Calculated properties

Task: estimate the LC-ωPBE-D3(BJ)/SMD//B3LYP-D4 with no outer waters result for the aqueous equilibrium [Mn(C2H3O2)(H2O)4]⁺ + C2H3O2⁻ ⇌ [Mn(C2H3O2)2(H2O)3] + H2O (ligand, in any protonation state: acetate) (remark: the same calculation in ωB97M-V/SMD missed its lab check; the method's mean absolute error on like measurements is 10.4 log units).
Answer: log stability constant (log₁₀ K) at 25 °C 5.6

Task: estimate the PBE0-D3(BJ)/SMD//B3LYP-D4 with 12 explicit outer waters result for the conversion of [Zn(H2O)6]²⁺ to [Zn(C10H8N2)(H2O)4]²⁺ in water with uptake of one C10H8N2 and loss of 2 H2O (ligand, in any protonation state: 2,2′-bipyridine) (remark: the same calculation in ωB97M-V/SMD missed its lab check; the method's mean absolute error on like measurements is 3.3 log units).
Answer: log stability constant (log₁₀ K) at 25 °C 9.8

Task: estimate the ωB97M-V/SMD//B3LYP-D4 with 12 explicit outer waters result for the complexation equilibrium [Pt(C2H4NO2)(H2O)2]⁺ + C2H4NO2⁻ ⇄ [Pt(C2H4NO2)2] + 2 H2O in water (ligand, in any protonation state: glycinate) (remark: this method missed its lab check; the method's mean absolute error on like measurements is 2.5 log units).
Answer: log stability constant (log₁₀ K) at 25 °C 13.8 and standard Gibbs free energy of reaction at 25 °C -78.6 kJ/mol

Task: estimate the ωB97M-V/SMD//B3LYP-D4 with no outer waters result for the conversion of [Sn(NH3)(H2O)4]²⁺ to [Sn(NH3)2(H2O)2]²⁺ in water with uptake of one NH3 and loss of 2 H2O (remark: this method missed its lab check; the method's mean absolute error on like measurements is 9.3 log units).
Answer: log stability constant (log₁₀ K) at 25 °C 6.5 and standard Gibbs free energy of reaction at 25 °C -36.8 kJ/mol

Q: What does ωB97M-V/SMD//B3LYP-D4 with no outer waters give for the aqueous equilibrium [Ce(H2O)8]³⁺ + H2NSO3⁻ ⇌ [Ce(H2NSO3)(H2O)8]²⁺ (ligand, in any protonation state: sulfamate) (remark: this method missed its lab check; the method's mean absolute error on like measurements is 9.3 log units)?
A: The log stability constant (log₁₀ K) at 25 °C is 1.6 and the standard Gibbs free energy of reaction at 25 °C is -8.9 kJ/mol.

Task: estimate the r2SCAN-D4/SMD//B3LYP-D4 with 12 explicit outer waters result for the aqueous equilibrium [Ru(C6H4O2)2(H2O)2]⁻ + C6H4O2²⁻ ⇌ [Ru(C6H4O2)3]³⁻ + 2 H2O (ligand, in any protonation state: catecholate) (remark: the same calculation in ωB97M-V/SMD missed its lab check; the method's mean absolute error on like measurements is 2.9 log units).
Answer: log stability constant (log₁₀ K) at 25 °C 5.0

Q: What does ωB97M-V/SMD//B3LYP-D4 with no outer waters give for coordination of the H3SiO4⁻ anion to [Mn(H3SiO4)(H2O)5]⁺ in water to yield neutral [Mn(H3SiO4)2(H2O)4] and release one H2O (ligand, in any protonation state: silicate) (remark: this method missed its lab check; the method's mean absolute error on like measurements is 9.3 log units)?
A: The log stability constant (log₁₀ K) at 25 °C is 8.7 and the standard Gibbs free energy of reaction at 25 °C is -49.5 kJ/mol.

Q: What does ωB97M-V/SMD//B3LYP-D4 with 12 explicit outer waters plus a DLPNO-CCSD(T) correction found without them give for the aqueous-phase ligand exchange [Au(C3H4N2)(OH)] + C3H3N2⁻ ⇌ [Au(C3H3N2)2]⁻ + H2O (ligand, in any protonation state: imidazole) (remark: the same calculation in ωB97M-V/SMD missed its lab check; the method's mean absolute error on like measurements is 2.3 log units)?
A: The log stability constant (log₁₀ K) at 25 °C is 10.6.

Q: What does r2SCAN-D4/SMD//B3LYP-D4 with no outer waters give for the aqueous equilibrium [Ga(C2O4)2(H2O)2]⁻ + C2O4²⁻ ⇌ [Ga(C2O4)3]³⁻ + 2 H2O (ligand, in any protonation state: oxalate) (remark: the same calculation in ωB97M-V/SMD missed its lab check; the method's mean absolute error on like measurements is 10.1 log units)?
A: The log stability constant (log₁₀ K) at 25 °C is 14.9.

Q: What does LC-ωPBE-D3(BJ)/SMD//B3LYP-D4 with no outer waters give for the displacement of 3 H2O from aqueous [Ga(H2O)6]³⁺ by one C6H8N3O2⁻ anion to form [Ga(C6H8N3O2)(H2O)3]²⁺ (ligand, in any protonation state: L-histidinate) (remark: the same calculation in ωB97M-V/SMD missed its lab check; the method's mean absolute error on like measurements is 10.4 log units)?
A: The log stability constant (log₁₀ K) at 25 °C is 33.4.

Task: estimate the PBE0-D3(BJ)/SMD//B3LYP-D4 with 12 explicit outer waters result for the aqueous equilibrium [GeCl(H2O)2]⁺ + Cl⁻ ⇌ [GeCl2(H2O)] + H2O (remark: the same calculation in ωB97M-V/SMD missed its lab check; the method's mean absolute error on like measurements is 3.3 log units).
Answer: log stability constant (log₁₀ K) at 25 °C -0.7

Task: estimate the PBE0-D3(BJ)/SMD//B3LYP-D4 with no outer waters result for the aqueous equilibrium [Au(C2H3O2)(H2O)] + C2H3O2⁻ ⇌ [Au(C2H3O2)2]⁻ + H2O (ligand, in any protonation state: acetate) (remark: the same calculation in ωB97M-V/SMD missed its lab check; the method's mean absolute error on like measurements is 10.0 log units).
Answer: log stability constant (log₁₀ K) at 25 °C 7.8

Q: What does ωB97M-V/C-PCM//B3LYP-D4 with no outer waters give for the aqueous equilibrium [Ir(H2O)6]³⁺ + C3H4N2 ⇌ [Ir(C3H4N2)(H2O)5]³⁺ + H2O (ligand, in any protonation state: pyrazole) (remark: the same calculation in ωB97M-V/SMD missed its lab check)?
A: The log stability constant (log₁₀ K) at 25 °C is 14.1.

Q: What does ωB97M-V/C-PCM//B3LYP-D4 with no outer waters give for the anation of [GeF(H2O)2]⁺ by F⁻ to yield [GeF2(H2O)] and H2O in aqueous medium (remark: the same calculation in ωB97M-V/SMD missed its lab check)?
A: The log stability constant (log₁₀ K) at 25 °C is 27.8.

Q: What does r2SCAN-D4/SMD//B3LYP-D4 with no outer waters give for the anation of [CuBr(H2O)4]⁺ by Br⁻ to yield [CuBr2(H2O)3] and H2O in aqueous medium (remark: the same calculation in ωB97M-V/SMD missed its lab check; the method's mean absolute error on like measurements is 10.1 log units)?
A: The log stability constant (log₁₀ K) at 25 °C is 7.3.

Q: What does ωB97M-V/SMD//B3LYP-D4 with 12 explicit outer waters give for the complex-formation equilibrium Y(C6H4O2)(H2O)6⁺ + C6H4O2²⁻ = Y(C6H4O2)2(H2O)4⁻ + 2 H2O in aqueous medium (ligand, in any protonation state: catecholate) (remark: this method missed its lab check; the method's mean absolute error on like measurements is 2.5 log units)?
A: The log stability constant (log₁₀ K) at 25 °C is 7.9 and the standard Gibbs free energy of reaction at 25 °C is -44.8 kJ/mol.